{"formula": "Sc-doped In₂O₃ (Ia-3, 9.5×10²⁰ cm⁻³, 3.12% of In sites substituted)", "case": "periodic array of neutral dopants, site beside 6 O, at the undoped r2SCAN lattice, a competing form, moved to the site beside 6 O, site symmetry -3", "xc": "r2SCAN", "remark": "not checked against measurements", "energy relative to the preferred form with site symmetry 2 [eV]": 0.05, "mean bond distance between the scandium atom and its first neighbours [Å]": 2.143, "Sc off-center displacement [Å]": 0.00}
{"formula": "α-cristobalite SiO2(101) with 4.9 single silanols per nm²", "case": "O atom (in C10H12HfLaO3; bonded to H, Hf and La) of the adsorbed product of the step Hf-O-H* + LaCp3 → Hf-O-La(C5H5)2* + CpH (earlier: HfCl4 binds at O-H and loses Cl as HCl, then H2O replaces the grafted group's Cl with OH, releasing HCl (three times)), coverage 0.61 per nm²", "xc": "HSE06 ΔSCF on r2SCAN+rVV10 geometries", "remark": "not checked against measurements; the product may have lower forms", "XPS chemical shift of O 1s vs. O bonded to 2 H in H₂O(g) [eV]": -1.72}
{"formula": "gas-phase reaction ScCp2(SH) → ScCp2 + SH", "xc": "PBE0-D3(BJ)", "interatomic distance from scandium to the sulfur atom of the leaving ligand in the reactant [Å]": 2.441, "total Wiberg-Mayer bond order to the dissociating ligand": 0.89, "relaxed force constant of the bond that breaks [N/m]": 144, "q_Bader(LG), reactant (LG = leaving group) [e]": -0.67, "electronic dissociation energy to unrelaxed fragments [kJ mol⁻¹]": 401}
{"formula": "monoclinic HfO₂", "sg": "#14", "case": "fluorine on the oxygen site next to fluorine on the oxygen site, charge 0, on the O site with 3 Hf at 2.04 to 2.14 Å, atom: Hf with 5 O at 2.04 to 2.36 Å and 2 F at 2.20 to 2.58 Å, 1.9 Å from the defect", "xc": "PBEsol ΔSCF on r2SCAN geometries", "remark": "such values missed their lab check, which had only other elements; the frozen core may make Hf's shifts 10 to 20% too large", "change in hafnium 4f binding energy from its perfect-crystal value [eV]": -0.17}
{"formula": "one added water molecule (whole or as two hydroxyls) in amorphous Ga-Zn oxide (Ga:Zn = 1:5)", "case": "at a site beside a void where it rests at charge 0 as two hydroxyls, with O bonded to Zn at 1.94 Å, Zn at 2.01 Å, Zn at 2.36 Å, and O bonded to Zn at 2.12 Å, Zn at 2.13 Å, Zn at 2.14 Å", "xc": "HSE06 (relaxed in HSE06)", "remark": "a learned potential made the glass; not checked against measurements, and a related check on crystals missed; one site in one model", "energy of the dissociated state (two OH groups) relative to the molecular state [eV]": -0.76}
{"formula": "a-Si₃N₄ with 4.3 NH₂/nm² and 4.3 NH/nm²", "case": "reaction EtOH → OEt* + H* (by O-H scission, opening one of the surface's Si-N bonds; EtOH = ethanol), 1.16 nm² cell", "xc": "optB88-vdW//r2SCAN+rVV10", "remark": "not checked against measurements; its edge-sharing tetrahedra may be unusually reactive; one patch of a glass that a learned potential made; the slab has a lower form", "energy change from isolated reactants to adsorbed products, surface annealed [eV]": -1.12}
{"formula": "HCl attack on a Ti(OH)₃-OTi(OH)₃ cluster representing TiO₂ with Ti–O bond rupture in aqueous medium", "case": "3 further explicit waters, etchant at 1 mol/L, its parts already together, a path on which the metal first binds the new group", "xc": "r2SCAN-D4/SMD//B3LYP-D4", "remark": "this method missed its lab check; the metal has fewer neighbors than in many solids, so may react far more easily than its film; the metal may hold too few waters; ωB97M-V's barriers on metals are below measured ones; forms with a further bridge, which can be much lower, were left out", "maximum Gibbs energy rise from the reactants or any minimum to a later transition state at 25 °C [kJ mol⁻¹]": 52.8, "base-10 logarithm of the per-bond Eyring rate in s⁻¹ at 25 °C and a pre-associated etchant concentration of 1 mol L⁻¹": 3.5}
{"formula": "polar orthorhombic (Pca21) ZrO₂ with La on 6.25% of the cation sites and Ta on 6.25% of the cation sites", "case": "stress-free, one quasi-random Zr28La2Ta2O64 cell, single domain, axis 1 the long one and 3 along the polarization as counted from fluorite", "xc": "PBEsol", "remark": "not checked against measurements", "piezoelectric tensor component d33 [pm/V]": -3.3, "piezoelectric tensor component d31 [pm/V]": -3.2, "piezoelectric tensor component d32 [pm/V]": -2.3, "piezoelectric tensor component d15 [pm/V]": -3.4, "piezoelectric tensor component d24 [pm/V]": 10.7, "clamped-film piezoelectric coefficient d33,f along c [pm/V]": -5.19}
{"formula": "Ni₅Al₃", "sg": "#65", "case": "r2SCAN structure, axes c < a < b", "xc": "PBEsol", "ballistic conductance per unit area across the (001) plane [×10¹⁵ S/m²]": 0.664, "ballistic conductance per unit area across the (100) plane [×10¹⁵ S/m²]": 0.652, "ballistic conductance per unit area across the (010) plane [×10¹⁵ S/m²]": 0.472, "ballistic conductance per unit area across the (110) plane [×10¹⁵ S/m²]": 0.584, "ballistic conductance per unit area across the (101) plane [×10¹⁵ S/m²]": 0.649, "ballistic conductance per unit area across the (011) plane [×10¹⁵ S/m²]": 0.636}
{"formula": "fluorinated β-Ga₂O₃(010) with 11.6 F/nm²", "case": "ligand transfer F* + AlCl(CH3)2 → CH3* + AlFCl(CH3), which hands CH3 to a top Ga atom (originally bonded to 3 F and 2 O; already with 1 CH3 in place of as many F), 1.37 nm² cell", "xc": "transition-state theory on r2SCAN+rVV10", "remark": "this method missed its lab check on barriers; a higher saddle may lie on the way; a lower path may exist; the barrier may be largely the molecule's release from another site; the surface is metastable, as it has a lower form", "log10 of the rate constant (s⁻¹) from the adsorbed state at 150 °C": -11.9, "log10 of the rate constant (s⁻¹) from the adsorbed state at 250 °C": -7.4, "log10 of the rate constant (s⁻¹) from the adsorbed state at 350 °C": -4.2}
{"formula": "Cu", "sg": "#225", "case": "nitrogen interstitial, under 1 bar of N2, if no compound forms", "xc": "r2SCAN", "remark": "this method missed its lab check on heats of solution", "common logarithm of the equilibrium N-to-host atom ratio in solid solution at 100 °C": -31.0, "common logarithm of the equilibrium N-to-host atom ratio in solid solution at 400 °C": -19.2, "common logarithm of the equilibrium N-to-host atom ratio in solid solution at 800 °C": -13.6}
{"formula": "Hf3Sb", "sg": "I-4", "case": "r2SCAN structure", "xc": "PBEsol", "Fermi velocity averaged over the Fermi surface [×10⁵ m/s]": 1.74}